Computed values

With r²SCAN, we obtain for rhombohedral Zr₄W₃Re₅ (space group R3̄m, #166) (partner: Ag(111), face: (0 1 8)) a work of adhesion to Ag(111) by r2SCAN of 2.54 J/m².